Calculated properties

At the r²SCAN+rVV10 level, monoclinic InY$_6$Te$_5$ (C2/m, No. 12) shows an ε″ (interband, 0.5 eV) of 13, an ε″ (interband, 0.75 eV) of 4.1, an ε″ (interband, 1 eV) of 4.2, an ε″ (interband, 1.25 eV) of 7.0, an ε″ (interband, 1.5 eV) of 9.3 and an ε″ (interband, 2 eV) of 9.1.